Calculated properties

According to PBEsol ΔSCF on r2SCAN+rVV10 geometries, an I atom (in I2Ti; bonded to Ti, and to Ni of the surface; one of 2 alike) of reacted TiI4 (split into I2Ti (on Ni and Si), I (on Si) and I (on Ni)) on clean (010) face of orthorhombic NiSi (Pnma, shortest axis b) (coverage 0.89 per nm²) (remark: its lab check passed, but had no case like this; the thin slab distorts; the surface is metastable, as it has a lower form; other products may be lower) has a BE(I 3d5/2) relative to the Fermi edge with single-line experimental calibration of 619.27 eV.
At the PBEsol ΔSCF on r2SCAN+rVV10 geometries level, an I atom (bonded to Hf, and to Ge of the surface; I-Hf 2.75 Å, I-surface Ge 2.90 Å) of intact adsorbed HfI4 on bare Ge(100) in the p(2×2) buckled-dimer reconstruction (coverage 0.78 per nm²) (remark: its lab check passed, but had no case like this) shows an I 3d5/2 binding energy (referenced to the vacuum level of the adsorbate-free surface, calibrated to one measured line) of 625.24 eV.
According to PBEsol ΔSCF on r2SCAN+rVV10 geometries, an I atom (bonded to Ti; accepting 2 H bonds from O; one of 3 alike) of intact adsorbed TiI4 on amorphous HfO2 with 6.7 OH per nm² (coverage 0.84 per nm²) (remark: its lab check passed, but had no case like this; one small patch, and a learned potential made the glass) has an I 3d5/2 binding energy (referenced to the vacuum level of the adsorbate-free surface, calibrated to one measured line) of 623.60 eV.